{"formula": "am-InGaZnO₄", "case": "O atom (bonded to 1 In, 2 Ga and 1 Zn; 2.74 Å from the defect) at an O vacancy (charge +2; the missing O was bonded to 2 In and 2 Ga; nearest metals Ga at 2.2 Å, In at 2.3 Å, Ga at 2.3 Å, In at 2.7 Å and Zn at 3.0 Å)", "xc": "DFT (r2SCAN)", "remark": "not checked against measurements; a learned potential made the glass; includes a lasting rearrangement of the glass; without the cell's charged background, about 0.2 eV higher per unit of positive charge; with the core hole its sign may differ", "initial-state oxygen 1s core-electron binding energy minus its mean value in the film without defects [eV]": 0.19, "change in the atom's initial-state O 1s binding energy on introducing the defect [eV]": 0.27}